An O atom (neighbours Ga at 1.78 Å (which has 4 O), Zn at 1.93 Å (4 O), In at 2.21 Å (5 O); 4.03 Å from the defect) at an O vacancy holding one H (charge 0; as H on metal; the missing O was bonded to 1 In, 1 Ga and 2 Zn; nearest metals Ga at 1.8 Å, Zn at 2.1 Å, In at 2.4 Å, Zn at 2.6 Å and Ga at 2.6 Å) in amorphous InGaZnO4 (cooled at 270 K/ps) was studied in DFT-r2SCAN (remark: a learned potential made the glass; this form is never the stable one in HSE06), where its spin-up minus spin-down s-electron count in the atomic PAW sphere equals 0.003 electrons and its np↑ − np↓ within the atomic PAW sphere equals 0.055 electrons.

Within PBE0-D3(BJ)//ωB97X-D3(BJ), gaseous IrOBr2 (name: dibromooxoiridium) (remark: not checked against measurements) is found to have a VIE of 9.43 eV, an AIE of 9.29 eV, an EA (vertical) of 2.45 eV, an adiabatic EA of 2.79 eV and a vertical detachment energy (VDE) of the anion of 3.33 eV.

Within rev-vdW-DF2, cyclo[CCH2CH2CHCHCH2CH2CH]* on Ir(211) (remark: this method missed its lab check) is found to have a formation energy (reference species: CH4(g), H2(g)) of 5.27 eV.

Within transition-state theory on rev-vdW-DF2//r2SCAN+rVV10, RuO4 adsorbed on a full inhibitor layer of benzotriazole (bound by benzotriazole → C6H5N3*; 1.9 per nm²) on Ru (0001), bare (1.57 nm² periodic slab, gas held at 10 Pa) (remark: not checked against measurements; with estimated vibrations) is found to have a log10 of the equilibrium site occupancy (fraction of sites) by the intact molecule at 250 °C, neglecting reactions of 0.0.

gaseous HfOBr2 (name: dibromooxohafnium) was studied in ωB97X-D3(BJ), where its Hf–O distance equals 1.739 Å, its Hf–Br distance (center to ligand) equals 2.513 Å, its Br–Hf–Br valence angle equals 126 deg and its angle between the Hf–Br and Hf–O bonds equals 115 deg.

the Ga(AsH3) + H channel of gas-phase GaH(AsH3) dissociation was studied in CCSD(T)//ωB97X-D3(BJ) (remark: not checked against measurements), where its bond dissociation energy at 0 K equals 2.84 eV.

Within r2SCAN+rVV10, a top Hf atom (originally bonded to 6 O) carrying 3 HCOO (the surface has 3 H on its O atoms) on bare (-111) surface of monoclinic HfO2 (1.31 nm² slab cell) (remark: a state may be metastable) is found to have a Bader charge of the Hf atom of 2.76 e, a combined Bader charge of the ligands of -2.26 e, an outward displacement Δz of the hafnium atom of 0.04 Å, a minimum Hf-surface bond length of 2.06 Å and a number of unbroken bonds between the Hf atom and the surface of 5.

3C-SiC (space group F-43m) doped with 1.8×10²¹ cm⁻³ Ge occupying 3.7% of the Si sites (periodic dopants in the neutral charge state, lattice vectors of the r2SCAN-relaxed undoped host) was studied in DFT-r2SCAN (remark: not checked against measurements), where its average linear lattice expansion if the cell were free to relax equals 0.185 %, its linear lattice strain per unit dopant concentration equals 1.03 Å³ and its computed energy gap change attributable purely to doping-induced lattice strain equals 0.004 eV.

Within transition-state theory on ωB97M-V//r2SCAN+rVV10, the reaction H2(g) + Br* → H* + HBr(g) (exchange with a surface group; the two bonds swap partners) at a surface Si atom on Si(001)-(2×1)-Br surface (in-plane supercell area 2.36 nm²) (remark: not checked against measurements) is found to have a log10 of the gas-surface reaction rate in s⁻¹ per free site at a reactant gas pressure of 1 Torr and 400 °C of -11.7, a log10 of the gas-surface reaction rate in s⁻¹ per free site at a reactant gas pressure of 1 Torr and 600 °C of -8.1, a log10 of the gas-surface reaction rate in s⁻¹ per free site at a reactant gas pressure of 1 Torr and 800 °C of -5.8 and a log10 of the gas-surface reaction rate in s⁻¹ per free site at a reactant gas pressure of 1 Torr and 1000 °C of -4.2.

Within B2GP-PLYP-D3(BJ)//ωB97X-D3(BJ), gaseous WH (name: tungsten monohydride) (remark: not checked against measurements; includes a large, rough spin-orbit shift; spin-contaminated) is found to have an EA (vertical) of 0.83 eV, an adiabatic EA of 0.84 eV and a vertical detachment energy (VDE) of the anion of 0.86 eV.

Mo(NH2)(CO)3* → Mo(CO)3* + NH2* on the Mo/N-terminated β-Mo2N(001) surface was studied in rev-vdW-DF2, where its length of the breaking Mo-N bond in the transition state equals 3.03 Å, its magnitude of the imaginary frequency at the transition state in the rigid-slab approximation equals 193 cm^-1, its net Bader charge of the adsorbate at the transition state equals -1.65 e and its zero-point energy correction to the forward activation energy equals 0.00 eV.

the gas-phase reaction HF + Si(OH)(OSiH3)3 → H2O + SiF(OSiH3)3 (second reactant: a molecular model of a lone silanol; surface modeled: silica) was studied in CCSD(T)//ωB97X-D3(BJ) (remark: not checked against measurements), where its ΔH‡(298 K) relative to separated reactants on the singlet surface equals 73.7 kJ/mol.

Within RPBE on rescaled rev-vdW-DF2 geometries, Rh(111) with subsurface interstitial H (least strongly bound atom of the H adlayer (14.2 nm⁻², 8 per cell), lowest-energy site at a depth of up to 2.15 Å, other adatoms remaining on the surface) (remark: the same calculation in rev-vdW-DF2 missed its lab check on pure metals) is found to have an E − E(H on surface) of 0.60 eV.

the gas-phase ion-pair formation e⁻ + PbO2 → PbO⁺ + O⁻ + e⁻ was studied in ωB97M-V//ωB97X-D3(BJ) (remark: not checked against measurements; unsure, as CCSD(T) disagrees), where its thermodynamic threshold energy at 0 K equals 9.08 eV.

Within PBEsol (partly with r2SCAN force constants) + T-matrix and Boltzmann transport, the point defect Si_N in cubic BN (charge -1, defect conc. 1E20 cm-3, w/o free-carrier scattering) (remark: the same calculation in r2SCAN missed its lab check on dopants that give free carriers; the defect's scattering is probably a little low) is found to have a phonon thermal conductivity at 300 K with defect-induced force-constant changes but no mass difference of 592 W/mK.

The C_Si-Ti_Si complex in beta-Si3N4 (q = -2, point group C1) was studied in DFT-r2SCAN (remark: the ground state's spin is unsure; the defect has a further local mode, which wasn't calculated; further local modes may be missing), where its shortest C–N bond length at the defect equals 1.413 Å and its net integrated spin magnetization equals 0 μ_B.

Within r2SCAN + spin-orbit coupling, MnP-type PdSi (crystal structure from r2SCAN, cell edges b, a, c in order of increasing length) is found to have a G/A (ballistic) across (001) of 0.457 ×10¹⁵ S/m², a G/A (ballistic) across (100) of 0.610 ×10¹⁵ S/m², a G/A (ballistic) across (010) of 0.488 ×10¹⁵ S/m², a G/A (ballistic) across (110) of 0.540 ×10¹⁵ S/m², a G/A (ballistic) across (101) of 0.579 ×10¹⁵ S/m² and a G/A (ballistic) across (011) of 0.496 ×10¹⁵ S/m².

Within RPBE, BaPd [No. 63] (cell edges ordered a < c < b) is found to have a length of lattice vector a of 4.512 Å, a lattice parameter b of 12.167 Å and a c lattice constant of 4.803 Å.

Within r2SCAN+rVV10, the reaction Si-F + NH3 → Si-NH2 + HF of one molecule with one Si-F bond in FSG (SiOF) with 7 at.% F (modeled as Si36F8O68) (for one representative 1.58 Å bond, attacked Si with Si–F 1.58 Å and Si–O 1.61, 1.61 and 1.61 Å, leaving F bonded to 1 Si) (remark: the glass is a bond-switching model) is found to have a computed HOMO–LUMO gap at Γ of the initial molecule-free cell of 6.45 eV, a computed Γ-point band gap of the supercell in the pre-reaction complex of 6.07 eV, a computed Eg(Γ) at the transition state of 5.82 eV and a computed Γ-point band gap of the product supercell of 4.88 eV.

gaseous SiCl2(NEtMe)⁺ (singlet, cation of: dichloro(ethylmethylamido)silicon) was studied in ωB97X-D3(BJ), where its zero-point vibrational energy equals 3.190 eV.

Within a collision-limit estimate on ωB97M(2)//PBE0-D3(BJ), the gas-phase reaction ZnMe(OSiMe3) → ZnMe + OSiMe3 (remark: not checked against measurements) is found to have a log10 of an upper bound on the high-pressure rate constant in s⁻¹ at 200 °C of -32.9, a log10 of an upper bound on the high-pressure rate constant in s⁻¹ at 300 °C of -24.1 and a log10 of an upper bound on the high-pressure rate constant in s⁻¹ at 400 °C of -17.8.

the ligand-exchange pathway from TiBr4 + Zn(C2H5)2 to Ti(C2H5)Br3 + Zn(C2H5)Br in the gas phase was studied in r2SCAN-D4//ωB97X-D3(BJ) (remark: not checked against measurements), where its molar reaction enthalpy ΔrH at T = 298 K equals -21.4 kJ/mol.

The reaction Ge-H* + GeCl4 → Ge-Cl* + GeHCl3 on Ge(100)-(2×1), with one H on each dimer atom (1.28 nm² cell, gas at 10 Pa) was studied in transition-state theory on rev-vdW-DF2//r2SCAN+rVV10 (remark: this method missed its lab check on sticking probabilities; with estimated vibrations), where its Arrhenius activation energy of the reaction from the adsorbed state at 250 °C equals 0.94 eV, its log10[k(250 °C)/s⁻¹] for the adsorbed precursor state reacting equals 3.3, its common logarithm of the rate coefficient for the reverse process (per second) at 250 °C equals 0.6 and its log10 of the reaction probability at 250 °C equals -10.5.

Na adatom on a free-standing 1T-ZrS2 monolayer with a nearest-neighbour S divacancy across the layer, one vacancy in the top and one in the bottom face (at its adsorption site) was studied in r2SCAN+rVV10 (remark: this method missed its lab check), where its distance from the sheet's mid-plane equals 3.10 Å.